According to DD-RSH-CAM, Al2GeSe (I-42d) (+1% (001) biaxial strain) has a calculated direct gap Eg,dir of 1.989 eV.
At the optB86b-vdW level, Rb2LaScS4 (P-3m1) shows a calculated direct gap Eg,dir of 2.388 eV.
At the v2-sregTM level, ZnGa2Te4 (P-42m) (cell parameters taken from ZnAl2Te4) shows a calculated direct gap Eg,dir of 0.963 eV. In experiments on unstrained ZnGa2Te4 (defect chalcopyrite, I-4), the band gap is 1.35 eV (298 K, structure assignment uncertain).
At the HSE level, CsMg4Bi3 (P4/mmm) shows a calculated direct gap Eg,dir of 1.242 eV.